According to r²SCAN, of the electrons alone, at long wavelengths, NaKTe [P63/mmc] has a birefringence of 0.046 and a refractive index of 2.041.
According to r²SCAN, of the electrons alone, Tl2BeSiTe4 [I-42m] has a birefringence of 0.076 and a refractive index of 3.312.